Computed values

Crystal & Symmetry & System & Functional & Remark & Result \\
\hline
Sc$_{4}$Ru$_{3}$Ga & R$\bar{3}$m & neutral $\mathrm{V_{Sc}}$ (next to 1 Ga, 7 Ru and 6 Sc), 32 atoms/cell & DFT (r2SCAN) & - & average outward relaxation of the first-neighbor shell around the defect -0.266 angstrom; displacement d$_{max}$ of the most displaced host atom 2.820 angstrom \\
La2Cr4Si3GeC2 & I4mm & - & DFT-PBEsol & - & crystallographic density D$_{x}$ 6.459 g cm⁻³; average nearest-neighbour interatomic distance 2.261 angstrom; cell parameter a 5.623 angstrom; lattice constant c 10.84 angstrom; mean Si–neighbor distance (14 nearest neighbors) 2.864 angstrom; mean Ge–neighbor distance (14 nearest neighbors) 2.886 angstrom \\
Zr3SiGe2 & C2/c & - & DFT-PBEsol & - & mean atomic volume 18 Å³/atom \\
Ge$_{2}$Bi$_{2}$Se$_{5}$ & P$\bar{3}$m1 & two-dimensional crystal, thickness of 2 layers & r²SCAN+rVV10 & - & theoretical band gap E$_{g}$ 0.7 eV \\
In$_{3}$BiTe$_{4}$ & Pmmn & $\mathrm{Mg_{In}}$ (site 2 of 2), 1 of 12 replaced & hybrid DFT (HSE06) & doubtful: it includes the strain energy of another functional's geometry & substitution energy E$_{sub}$ -1.2 eV \\
Co3Zn & R-3m & (10-10) surface, 6.5 Å film & hybrid DFT (HSE06) & - & E$_{vac}$ − E$_{F}$ 4.3 eV \\
ZrSn4S2Se8 & Cm & - & r²SCAN+D3(BJ) & - & formation energy from the elements -0.7 eV atom⁻¹ \\
InGa$_{4}$PSb$_{4}$(11$\bar{2}$0) & R3m & 8.6 Å thick film & v2-sregTM & - & theoretical band gap E$_{g}$ 0.8 eV \\